First-principles data

formula & symmetry & theory & E$_{form}$ [eV atom⁻¹] \\
\hline
monoclinic Pr$_2$SiO$_4$Te & - & r2SCAN & -3.15 \\
K$_2$NiP$_2$O$_6$ & R$\bar{3}$m & r2SCAN+U & -2.22 \\
SrCoSb$_2$ & P2$_1$/m & r2SCAN+rVV10 & -0.53 \\
TlBa$_3$I$_2$ & Immm & r2SCAN+rVV10 & -1.27 \\